DFT results

[HSE06] m-HfO2, osmium substitutional on hafnium (Os_Hf), charge 0, spin 1, about C1 symmetry, nucleus: Hf with 7 O at 2.04 to 2.29 Å, 3.35 Å from the atom with the most spin, mean of 2 alike: spin density integrated over the atom's Voronoi cell = 0.002 electrons, d-projected spin magnetization within the atom's PAW sphere = 0.001 electrons
[r2SCAN on HSE06 geometries] 4H-SiC (space group P63mc), Pd on Si's site, 4H polytype, charge -2, spin 1, on the hexagonal site of Si, about C3v symmetry, nucleus: Si with 4 C at 1.80 to 1.90 Å, 3.08 Å from the atom with the most spin, mean of 3 alike (remark: the ground state is unsure): spin density integrated over the atom's Voronoi cell = 0.009 electrons
[r2SCAN on HSE06 geometries] diamond cubic Si, bismuth–gold defect pair (Bi_Si–Au_Si), charge +1, spin 3/2, about C3v symmetry, nucleus: Si with 4 Si at 2.34 to 2.36 Å, 3.91 Å from the atom with the most spin, mean of 6 alike (remark: the ground state is unsure): spin density integrated over the atom's Voronoi cell = 0.037 electrons
[r2SCAN on HSE06 geometries] ordered Hf0.5Zr0.5O2 (space group Pc), vacancy–tungsten defect pair (V_O–W_Hf), polar orthorhombic phase, Hf and Zr in alternate (001) planes, charge 0, spin 1, on the O site with 2 Hf and 2 Zr at a mean 2.19 Å, about C1 symmetry, nucleus: W with 6 O at 2.07 to 2.17 Å, part of the defect and with the most spin: spin density integrated over the atom's Voronoi cell = 1.563 electrons
[DD-PBE0 on HSE06 geometries] sapphire (Al2O3), calcium–carbon defect pair (Ca_Al–C_Al), charge -1, spin 1/2, about C1 symmetry, nucleus: Al with 6 O at 1.83 to 1.97 Å, 2.7 Å from the atom with the most spin: spin density integrated over the atom's Voronoi cell = 0.009 electrons
[r2SCAN on HSE06 geometries] m-ZrO2, oxygen–hafnium defect pair (O_i–Hf_Zr), charge -1, spin 1/2, about C1 symmetry, nucleus: Hf with 7 O at 2.05 to 2.26 Å, part of the defect, 3.23 Å from the atom with the most spin (remark: this charge is never the stable one): spin density integrated over the atom's Voronoi cell = -0.005 electrons